First-principles data

a Ge dangling bond (backed by two O and one Ge) near the interface of GeO2 on Ge(001) (model 2) (1.2 Å into the amorphous GeO2 from interface 1) was studied in HSE06 (remark: one site in one model; this method missed its lab check), where its effective correlation energy U (negative for negative-U behavior), charge state 0 equals -0.23 eV.